DFT results

Within r2SCAN, Fe1 Ga6 Ge6 Tb4 (space group Im-3m, #229) is found to have a maximum phonon frequency of 203 cm⁻¹, a phonon band center of 128 cm⁻¹, a Debye temperature Θ_D based on the mean phonon frequency ⟨ω⟩ of 245 K, a largest frequency gap in the phonon band structure of 0 cm⁻¹, a phonon zero-point energy E_ZP of 23.8 meV per atom and a specific heat at constant volume at 298 K of 0.265 kJ/(kg K).
Bi2 O6 Sr1 (space group P-31m, #162) was studied in r2SCAN, where its maximum phonon frequency equals 594 cm⁻¹, its maximum longitudinal phonon frequency at the Gamma point equals 583 cm⁻¹, its phonon band center equals 314 cm⁻¹, its Debye temperature Θ_D based on the mean phonon frequency ⟨ω⟩ equals 602 K, its largest frequency gap in the phonon band structure equals 80 cm⁻¹ and its phonon zero-point energy E_ZP equals 58.4 meV per atom.
Cd1 Ge1 Te4 Tl2 (space group I-42m, #121) was studied in r²SCAN+rVV10, where its maximum phonon frequency equals 225 cm⁻¹, its maximum longitudinal phonon frequency at the Gamma point equals 225 cm⁻¹, its phonon band center equals 88 cm⁻¹, its Debye temperature Θ_D based on the mean phonon frequency ⟨ω⟩ equals 169 K, its largest frequency gap in the phonon band structure equals 48 cm⁻¹ and its phonon zero-point energy E_ZP equals 16.4 meV per atom.
As measured, S1 Zn1 (β (cubic), F-43m) has a Debye temperature of 340 K (single crystal). S1 Zn1 (space group P6_3mc, #186) was studied in r2SCAN, where its maximum phonon frequency equals 343 cm⁻¹, its phonon band center equals 213 cm⁻¹, its Debye temperature Θ_D based on the mean phonon frequency ⟨ω⟩ equals 409 K, its largest frequency gap in the phonon band structure equals 63 cm⁻¹, its phonon zero-point energy E_ZP equals 39.7 meV per atom and its specific heat at constant volume at 298 K equals 0.462 kJ/(kg K).
Ba3 Na1 O6 Ta1 (space group R-3c, #167) was studied in r2SCAN, where its maximum phonon frequency equals 703 cm⁻¹, its phonon band center equals 259 cm⁻¹, its Debye temperature Θ_D based on the mean phonon frequency ⟨ω⟩ equals 496 K, its largest frequency gap in the phonon band structure equals 94 cm⁻¹, its phonon zero-point energy E_ZP equals 48.1 meV per atom and its specific heat at constant volume at 298 K equals 0.329 kJ/(kg K).
Al1 B6 Cr4 (space group Cmmm, #65) was studied in r2SCAN, where its maximum phonon frequency equals 959 cm⁻¹, its phonon band center equals 489 cm⁻¹, its Debye temperature Θ_D based on the mean phonon frequency ⟨ω⟩ equals 938 K, its largest frequency gap in the phonon band structure equals 38 cm⁻¹, its phonon zero-point energy E_ZP equals 91.0 meV per atom and its specific heat at constant volume at 298 K equals 0.590 kJ/(kg K).
RbMnAs (space group P4/nmm) was studied in r²SCAN+rVV10, where its maximum phonon frequency equals 232 cm⁻¹, its maximum longitudinal phonon frequency at the Gamma point equals 232 cm⁻¹, its phonon band center equals 130 cm⁻¹, its Debye temperature Θ_D based on the mean phonon frequency ⟨ω⟩ equals 249 K, its largest frequency gap in the phonon band structure equals 0 cm⁻¹ and its phonon zero-point energy E_ZP equals 24.1 meV per atom.
Hf1 O6 V2 (space group C2/m, #12) was studied in r²SCAN+U, where its maximum phonon frequency equals 1043 cm⁻¹, its maximum longitudinal phonon frequency at the Gamma point equals 1029 cm⁻¹, its phonon band center equals 393 cm⁻¹, its Debye temperature Θ_D based on the mean phonon frequency ⟨ω⟩ equals 754 K, its largest frequency gap in the phonon band structure equals 61 cm⁻¹ and its phonon zero-point energy E_ZP equals 73.1 meV per atom.
Ca3 S4 Sr1 (space group Cmmm, #65) was studied in r2SCAN, where its maximum phonon frequency equals 336 cm⁻¹, its maximum longitudinal phonon frequency at the Gamma point equals 336 cm⁻¹, its phonon band center equals 189 cm⁻¹, its Debye temperature Θ_D based on the mean phonon frequency ⟨ω⟩ equals 363 K, its largest frequency gap in the phonon band structure equals 0 cm⁻¹ and its phonon zero-point energy E_ZP equals 35.2 meV per atom.
H3 O6 P2 Rb1 (space group P-1, #2) was studied in r2SCAN, where its maximum phonon frequency equals 2946 cm⁻¹, its maximum longitudinal phonon frequency at the Gamma point equals 2944 cm⁻¹, its phonon band center equals 710 cm⁻¹, its Debye temperature Θ_D based on the mean phonon frequency ⟨ω⟩ equals 1363 K, its largest frequency gap in the phonon band structure equals 504 cm⁻¹ and its phonon zero-point energy E_ZP equals 132.1 meV per atom.
Al1 Bi1 Se5 Sr2 (space group Cmc2_1, #36) was studied in r²SCAN+rVV10, where its maximum phonon frequency equals 411 cm⁻¹, its maximum longitudinal phonon frequency at the Gamma point equals 411 cm⁻¹, its phonon band center equals 137 cm⁻¹, its Debye temperature Θ_D based on the mean phonon frequency ⟨ω⟩ equals 264 K, its largest frequency gap in the phonon band structure equals 87 cm⁻¹ and its phonon zero-point energy E_ZP equals 25.6 meV per atom.
Ba1 Ge2 O7 Ti1 (space group C2, #5) was studied in r2SCAN, where its maximum phonon frequency equals 894 cm⁻¹, its maximum longitudinal phonon frequency at the Gamma point equals 879 cm⁻¹, its phonon band center equals 375 cm⁻¹, its Debye temperature Θ_D based on the mean phonon frequency ⟨ω⟩ equals 719 K, its largest frequency gap in the phonon band structure equals 78 cm⁻¹ and its phonon zero-point energy E_ZP equals 69.7 meV per atom.
Cu4 Mn1 Sn1 (space group F-43m, #216) was studied in r2SCAN, where its maximum phonon frequency equals 331 cm⁻¹, its phonon band center equals 149 cm⁻¹, its Debye temperature Θ_D based on the mean phonon frequency ⟨ω⟩ equals 285 K, its largest frequency gap in the phonon band structure equals 21 cm⁻¹, its phonon zero-point energy E_ZP equals 27.6 meV per atom and its specific heat at constant volume at 298 K equals 0.333 kJ/(kg K).
Within r2SCAN, chalcopyrite NaPN2 is found to have a maximum phonon frequency of 1202 cm⁻¹, a maximum longitudinal phonon frequency at the Gamma point of 1202 cm⁻¹, a phonon band center of 513 cm⁻¹, a Debye temperature Θ_D based on the mean phonon frequency ⟨ω⟩ of 984 K, a largest frequency gap in the phonon band structure of 160 cm⁻¹ and a phonon zero-point energy E_ZP of 95.4 meV per atom.
Within r2SCAN, double perovskite NaSm2IrO6 is found to have a maximum phonon frequency of 687 cm⁻¹, a phonon band center of 322 cm⁻¹, a Debye temperature Θ_D based on the mean phonon frequency ⟨ω⟩ of 617 K, a largest frequency gap in the phonon band structure of 19 cm⁻¹, a phonon zero-point energy E_ZP of 59.8 meV per atom and a specific heat at constant volume at 298 K of 0.325 kJ/(kg K).
Within r2SCAN, O2 Te1 Y2 (space group Fddd, #70) is found to have a maximum phonon frequency of 537 cm⁻¹, a maximum longitudinal phonon frequency at the Gamma point of 537 cm⁻¹, a phonon band center of 243 cm⁻¹, a Debye temperature Θ_D based on the mean phonon frequency ⟨ω⟩ of 465 K, a largest frequency gap in the phonon band structure of 29 cm⁻¹ and a phonon zero-point energy E_ZP of 45.1 meV per atom.